DFT results

| compound | space group | functional | result |
|---|---|---|---|
| Sc4As2PSe | No. 123 | hybrid DFT (HSE06) | density of states within about 0.2 eV of the Fermi level 0.182 states/eV per atom; shear modulus (Hill average) 66.34 GPa; Young's modulus (Hill average) 162.1 GPa; elastic constant C11 217.0 GPa; elastic constant C12 36.79 GPa; elastic constant C13 37.10 GPa |
| CdAl4P4S | No. 160 | hybrid DFT (HSE06) | theoretical band gap 2.48 eV |
| Fe4Pd4Pt5 | I4/m | PET-OMat-S (machine-learned potential) | elastic constant C44 91.80 GPa; Poisson's ratio (Hill average) 0.343; longitudinal speed of sound in a polycrystal 4.381 km/s; transverse speed of sound in a polycrystal 2.144 km/s; elastic Debye temperature 293.1 K |
| AuCdSb | P213 | PET-MAD-S 1.6 (machine-learned potential) | lowest optical phonon at the zone centre (negative if imaginary) 31.39 cm⁻¹ |
| LaSc6AlN8 | No. 12 | PET-OMAD-S (machine-learned potential) | formation energy -1.72 eV per atom |
| ScTi2InN | No. 123 | PET-OMat-S (machine-learned potential) | lowest optical phonon at the zone centre (negative if imaginary) 139.0 cm⁻¹ |
| ScVSb | No. 139 | PET-MAD-S 1.6 (machine-learned potential) | elastic constant C44 37.61 GPa; Poisson's ratio (Hill average) 0.297; longitudinal speed of sound in a polycrystal 4.805 km/s; transverse speed of sound in a polycrystal 2.583 km/s; elastic Debye temperature 318.3 K |
| Cd2HgSSe2 | No. 164 | DFT-PBEsol | volume 21.7 Å³ per atom |